DFT results

Be-substituted rocksalt MgO (4 Be_Mg per 16-f.u. cell), one quasi-random cell, (111) film at -1% biaxial strain, space group P1, pseudocubic axes a ≤ b ≤ c by r²SCAN+rVV10 (remark: not checked against measurements; for one orientation of the dopants; includes local shifts around the defects) => mean polar displacement of Mg along a 0.043 Å, mean polar displacement of Mg along b 0.047 Å, mean polar displacement of Mg along c 0.071 Å, ionic polarization from formal charges 50.4 μC/cm²
Be-substituted rocksalt MgO (1 Be_Mg per 16-f.u. cell), (001) film at +1% biaxial strain, space group Cm, pseudocubic axes a ≤ b by LDA (remark: not checked against measurements; includes local shifts around the defects) => mean polar displacement of Mg along a 0.018 Å, mean polar displacement of Mg along b 0.018 Å, mean polar displacement of Mg along c 0.015 Å, ionic polarization from formal charges 11.2 μC/cm²
a (001) superlattice of rock-salt MgO and BeO, 1 and 1 cation planes in turn, stress-free, space group P21, pseudocubic axes a ≤ b by LDA (remark: not checked against measurements; the rock-salt cell is probably only metastable) => mean polar displacement of Mg along a 0.000 Å, mean polar displacement of Mg along b 0.153 Å, mean polar displacement of Mg along c 0.000 Å, ionic polarization from formal charges 57.3 μC/cm²
Be-substituted rocksalt MgO (4 Be_Mg per 16-f.u. cell), one quasi-random cell, (111) film clamped to the lattice of TiN, space group P1, pseudocubic axes a ≤ b ≤ c by PBEsol (remark: not checked against measurements; for one orientation of the dopants; includes local shifts around the defects) => mean polar displacement of Mg along a 0.048 Å, mean polar displacement of Mg along b 0.053 Å, mean polar displacement of Mg along c 0.075 Å, ionic polarization from formal charges 51.6 μC/cm²
Be-substituted rocksalt MgO (5 Be_Mg per 16-f.u. cell), lowest arrangement found, stress-free, space group P1, pseudocubic axes a ≤ b ≤ c by LDA (remark: not checked against measurements; the rock-salt cell is probably only metastable; includes local shifts around the defects) => mean polar displacement of Mg along a 0.041 Å, mean polar displacement of Mg along b 0.047 Å, mean polar displacement of Mg along c 0.081 Å, ionic polarization from formal charges 66.5 μC/cm²
rock-salt MgO with 8 Be for Mg in 16 formula units, one quasi-random cell, stress-free, space group P1, pseudocubic axes a ≤ b ≤ c by r²SCAN+rVV10 (remark: not checked against measurements; the rock-salt cell is probably only metastable; includes local shifts around the defects) => mean polar displacement of Mg along a 0.003 Å, mean polar displacement of Mg along b 0.048 Å, mean polar displacement of Mg along c 0.093 Å, ionic polarization from formal charges 72.6 μC/cm²
rock-salt MgO with 6 Be for Mg in 16 formula units, one quasi-random cell, stress-free, space group P1, pseudocubic axes a ≤ b ≤ c by LDA (remark: not checked against measurements; the rock-salt cell is probably only metastable; the rock-salt cell is far from its ideal form; includes local shifts around the defects) => mean polar displacement of Mg along a 0.070 Å, mean polar displacement of Mg along b 0.036 Å, mean polar displacement of Mg along c 0.080 Å, ionic polarization from formal charges 38.4 μC/cm²
Be-substituted rocksalt MgO (2 Be_Mg per 16-f.u. cell), one quasi-random cell, (001) film at +1% biaxial strain, space group P1, pseudocubic axes a ≤ b by LDA (remark: not checked against measurements; includes local shifts around the defects) => mean polar displacement of Mg along a 0.028 Å, mean polar displacement of Mg along b 0.013 Å, mean polar displacement of Mg along c 0.023 Å, ionic polarization from formal charges 19.2 μC/cm²
Be-substituted rocksalt MgO (1 Be_Mg per 16-f.u. cell), (111) film clamped to the lattice of NbN, space group Cm, pseudocubic axes a ≤ b ≤ c by LDA (remark: not checked against measurements; includes local shifts around the defects) => mean polar displacement of Mg along a 0.018 Å, mean polar displacement of Mg along b 0.023 Å, mean polar displacement of Mg along c 0.023 Å, ionic polarization from formal charges 13.9 μC/cm²
Be-substituted rocksalt MgO (2 Be_Mg per 16-f.u. cell), one quasi-random cell, (001) film clamped to the lattice of NbN, space group P1, pseudocubic axes a ≤ b by r²SCAN+rVV10 (remark: not checked against measurements; includes local shifts around the defects) => mean polar displacement of Mg along a 0.040 Å, mean polar displacement of Mg along b 0.053 Å, mean polar displacement of Mg along c 0.015 Å, ionic polarization from formal charges 22.0 μC/cm²
MgO/BeO superlattice (rock salt, (110) orientation), 5 and 1 cation planes in turn, stress-free, space group Pm, pseudocubic axes a ≤ b by r²SCAN+rVV10 (remark: not checked against measurements) => mean polar displacement of Mg along a 0.017 Å, mean polar displacement of Mg along b 0.017 Å, mean polar displacement of Mg along c 0.074 Å, ionic polarization from formal charges 35.2 μC/cm²
MgO/BeO superlattice (rock salt, (111) orientation), 4 and 2 cation planes in turn, stress-free, space group Cm, pseudocubic axes a ≤ b ≤ c by LDA (remark: not checked against measurements; the rock-salt cell is partly reconstructed; functionals give different space groups) => mean polar displacement of Mg along a 0.038 Å, mean polar displacement of Mg along b 0.127 Å, mean polar displacement of Mg along c 0.003 Å, ionic polarization from formal charges 44.1 μC/cm²
Ca-substituted rocksalt MgO (8 Ca_Mg per 16-f.u. cell), one quasi-random cell, stress-free, space group P1, pseudocubic axes a ≤ b ≤ c by LDA (remark: not checked against measurements; includes local shifts around the defects) => mean polar displacement of Mg along a 0.005 Å, mean polar displacement of Mg along b 0.001 Å, mean polar displacement of Mg along c 0.001 Å, ionic polarization from formal charges 0.4 μC/cm²